DFT results

[HISS] V_O–S complex near the a-SiO₂/a-InGaZnO₄ interface, at a depth of 6.4 Å in amorphous InGaZnO₄ from interface 1 (remark: one site in one model; one charge is only metastable; the glass itself may hold the carrier; includes a wider rearrangement of the stack; an unsure charge correction; the same calculation in HSE06 missed its lab check): Fermi level above the amorphous InGaZnO₄ VBM at which charge states +4 and +3 have equal formation energy = 3.89 eV